DFT results

- methylated amorphous SiO2 (a model of SiOCH), with 2.8 Si-CH3 and 1.4 OH per nm², reaction O-H* + Ru(tmm)(CO)3 → O-Ru(CO)3(tmm·H)* (Ru(tmm)(CO)3 = tricarbonyl(trimethylenemethane)ruthenium) at a full inhibitor layer of butyltrihydroxysilane (bound by Si(nBu)(OH)3 → SiC4H11O3* + H*; 2.8 per nm²), less one molecule per cell,, 1.45 nm² cell, gas at 10 Pa: transition-state theory on rev-vdW-DF2//r2SCAN+rVV10 (remark: not checked against measurements; a higher saddle may lie on the way; a surface atom is drawn up, over an unknown barrier; an unconfirmed saddle; one patch of a glass that a learned potential made; the slab may have a lower form; with estimated vibrations) Arrhenius activation energy for reaction from the adsorbed state (250 °C) 1.73 eV, log10 of the forward rate constant from the adsorbed state (s⁻¹) at 250 °C -3.6, log10 of the back-reaction rate constant in s⁻¹ at 250 °C 1.8, log10 of the forward turnover frequency in s⁻¹ at 250 °C, neglecting the reverse reaction -11.6
- amorphous Si3N4 with 4.3 NH2 and 4.3 NH per nm², reaction N-H* + Ru(acac)3 → N-Ru(acac)2* + Hacac (Ru(acac)3 = tris(acetylacetonato)ruthenium), 2.33 nm² cell, gas at 10 Pa: transition-state theory on rev-vdW-DF2//r2SCAN+rVV10 (remark: this method missed its lab check on sticking probabilities; its edge-sharing tetrahedra may be unusually reactive; one patch of a glass that a learned potential made; the slab has a lower form) Arrhenius activation energy for reaction from the adsorbed state (250 °C) 1.58 eV, log10 of the forward rate constant from the adsorbed state (s⁻¹) at 250 °C -2.6, log10 of the back-reaction rate constant in s⁻¹ at 250 °C 7.8, log10 of the reactive sticking probability at 250 °C -14.4
- clean W(110), reaction Mo(NtBu)2(NMe2)2 → Mo(NtBu)2(NMe2)* + NMe2* (Mo(NtBu)2(NMe2)2 = bis(tert-butylimido)bis(dimethylamido)molybdenum) at a full inhibitor layer of acetic acid (bound by AcOH → C2H3O2* + ½ H2; 7.4 per nm²), lateral cell area 1.48 nm², under 10 Pa of gas: transition-state theory on rev-vdW-DF2//r2SCAN+rVV10 (remark: not checked against measurements; from a constrained structure, not a true saddle; the inhibitors move aside, over an unknown barrier; with estimated vibrations) Arrhenius activation energy for reaction from the adsorbed state (250 °C) 7.44 eV, log10 of the forward rate constant from the adsorbed state (s⁻¹) at 250 °C -62.4, log10 of the reactive sticking probability at 250 °C -77.7
- a-Al2O3 (7.2 OH/nm²), reaction [C5H9O2]* + MoCl5 → Cl* + [C5H9O2]MoCl4* at a full inhibitor layer of pivalic acid (bound by tBuCOOH + OH* → C5H9O2* + H2O; 3.6 per nm²), lateral cell area 1.11 nm², under 10 Pa of gas: transition-state theory on HSE06-D3(BJ)//r2SCAN+rVV10 (remark: not checked against measurements; from a constrained structure, not a true saddle; its electronic state is in doubt; one patch of a glass that a learned potential made; the slab has a lower form; with estimated vibrations) Arrhenius activation energy for reaction from the adsorbed state (400 °C) 3.70 eV, log10 of the forward rate constant from the adsorbed state (s⁻¹) at 400 °C -17.4, log10 of the reactive sticking probability at 400 °C -31.1
- bare Ru(0001), reaction Ta(NtBu)(NMe2)3 → C10H26N4Ta* + H* (by C-H scission; Ta(NtBu)(NMe2)3 = (tert-butylimido)tris(dimethylamido)tantalum) at a full inhibitor layer of (dimethylamino)trimethylsilane (bound by SiMe3(NMe2) → SiC5H14N* + ½ H2; 1.9 per nm²), 1.57 nm² cell, gas at 10 Pa: transition-state theory on rev-vdW-DF2//r2SCAN+rVV10 (remark: not checked against measurements; an unconfirmed saddle; the inhibitors move aside, over an unknown barrier; with estimated vibrations) Arrhenius activation energy for reaction from the adsorbed state (250 °C) 0.83 eV, log10 of the forward rate constant from the adsorbed state (s⁻¹) at 250 °C 0.9, log10 of the back-reaction rate constant in s⁻¹ at 250 °C 7.4, log10 of the reactive sticking probability at 250 °C -18.4